DFT results

Crystal  Space group  System  Theory  Result
tetragonal ZnAl  P4/nmm  -  r²SCAN  resistivity at 300 K of a square wire 8 nm wide in r2SCAN 8.9 μΩ cm
hexagonal LiMgGa  P-62m  wavelength: 250, thickness: 10  GGA-PBE  least plasma energy over polarisations 4.29 eV; reflectance at 250 nm 73 %; plasmonic quality −ε1/ε2 at 250 nm 2.10; lightness L* 89; redness a* -1; yellowness b* -2
tetragonal LiIrAuIn4  P4/mmm  -  GGA-PBEsol  resistivity at 300 K of a square wire 8 nm wide 25.8 μΩ cm
orthorhombic LiMnCrO4  Imma  -  r2SCAN+U  largest atomic moment 2.67 μB; magnetisation 0.00 T; lead of parallel spins over the best other order -4 meV per magnetic atom